Formula	Space group	Case	Method	Remark	Result
the gas-phase ligand exchange TiHI3 + SiH4 → TiH2I2 + SiH3I	-	-	ωB97M-V//ωB97X-D3(BJ)	not checked against measurements	reaction enthalpy at 298 K 103.3 kJ/mol; Gibbs energy of reaction at 100 °C and 1 bar 92.6 kJ/mol; Gibbs energy of reaction at 200 °C and 1 bar 88.9 kJ/mol; Gibbs energy of reaction at 300 °C and 1 bar 84.9 kJ/mol; Gibbs energy of reaction at 400 °C and 1 bar 80.8 kJ/mol
hafnium zirconium oxide HfZrO4	P-1, triclinic	Co_Zr, ordered phase of the alloy	DD-RSH-CAM	-	distance from the Co atom to its nearest neighbour, O (charge -2) 2.07 Å; displacement of the Co atom from the lattice site (charge -2) 0.08 Å
A-La2O3	-	Ti_La	HSE	less sure for a partly filled d or f shell; r2SCAN misplaces the host's 4f levels; a charge may not be stable; an unsure finite-size correction; the host's gap may be too narrow; this method missed its lab check	transition level below conduction band (-4/-5) 0.02 eV
Ge at a Σ = 11 (332)[1-10] symmetric tilt GB in body-centred cubic Mo	-	solute on the roomiest Mo site, 0.93 nm² of boundary per solute atom	r²SCAN	this method missed its lab check	segregation energy from a substitutional site in bulk Mo (negative if bound) -0.24 eV
reaction Ru(acac)2(CO)2* → Ru(CH3C(O)CHC(CH2)O)(acac)(CO)2* + H* on Ru(10-15) precovered with 5.9 CO per nm²	-	1.69 nm² cell, acac: acetylacetonate	harmonic transition-state theory on optB88-vdW//rev-vdW-DF2	the same calculation in rev-vdW-DF2 missed its lab check on clean surfaces' barriers; may be too fast, as any rise to the separated fragments isn't counted	log10 of the forward rate constant in s⁻¹ (200 °C) 5.9; log10 of the forward rate constant in s⁻¹ (300 °C) 7.0; log10 of the forward rate constant in s⁻¹ (400 °C) 7.8
Pt	Fm-3m, cubic	substitutional Ti on the Pt site at the 1/2⟨110⟩ edge dislocation, b = 1/2⟨110⟩, line direction ⟨112⟩, slip plane (111), defect spacing of 9.6 Å along the line	r2SCAN on PBEsol geometries	this method missed its lab check in other metals; only the best place tried, as it's hardly bound or is repelled	binding energy to the dislocation (positive if they attract) -0.08 eV
MoOBr* dissociation to MoO* and Br* on Mo/Si-terminated t-MoSi2(110)	-	-	optB88-vdW//rev-vdW-DF2	the same calculation in rev-vdW-DF2 missed its lab check	activation barrier from the adsorbed reactant 1.77 eV
Si_Al near the a-Al2O3/a-SiO2 interface	-	a-Al2O3 side, 1.0 Å from interface 2, site with 4 O nearest neighbors	HSE	one site in one model; this method missed its lab check	isotropic Si-29 hyperfine coupling of the atom with the most spin (charge state 0) -398.0 MHz
β-Ga2O3 (C2/m) with Ce on 1.67% of the Ga sites (6.3×10²⁰ cm⁻³)	-	periodic array of neutral dopants, site beside 6 O, at the undoped r2SCAN lattice, no spin-orbit coupling	r²SCAN	not checked against measurements; dopant states pin the Fermi level, so the carrier count is an estimate	mean energy of the lowest majority-spin Ce f level in the conduction band (above the valence band edge) 3.42 eV; bottom of the lowest majority-spin Ce f level in the conduction band (above the valence band edge) 3.42 eV; top of the lowest majority-spin Ce f level in the conduction band (above the valence band edge) 3.43 eV; filling of the lowest majority-spin Ce f level in the conduction band 77 %; share on Ce of the lowest majority-spin Ce f level in the conduction band 98 %
reaction CH3C(CH2)CH2* → tmm* + H* on Hf/N-terminated HfN(100)	-	tmm: trimethylenemethane	RPBE//rev-vdW-DF2	not checked against measurements	reaction energy (each species adsorbed separately) -0.13 eV
near-interface V_Ga for SiO2 on polar-face Al0.25Ga0.75N	-	0.8 Å into the Al0.25Ga0.75N from interface 1, the metal face, (0001), of Al0.25Ga0.75N against SiO2, at a site bonded to 3 N + 1 O	HSE	one site in one model; includes a wider rearrangement of the stack; this method missed its lab check	transition level above valence band of Al0.25Ga0.75N (+2/+1) 1.98 eV; transition level below conduction band of Al0.25Ga0.75N (+2/+1) 1.74 eV; transition level above valence band of amorphous SiO2 (+2/+1) 2.96 eV; transition level below conduction band of amorphous SiO2 (+2/+1) 4.52 eV; transition level above valence band of Al0.25Ga0.75N (+1/-2) 2.20 eV; transition level below conduction band of Al0.25Ga0.75N (+1/-2) 1.52 eV
h-BN	P63/mmc, hexagonal	N_B, at the measured lattice, charge +1, spin 1/2, about D3h symmetry, nucleus: B with 3 N at 1.44 to 1.46 Å, 5.0 Å from the atom with the most spin, mean of 6 alike	HSE	-	quadrupole coupling eQVzz/h of ¹¹B 3.69 MHz; field-gradient asymmetry η 0.10; net spin on the atom (in its Voronoi cell) 0.000 electrons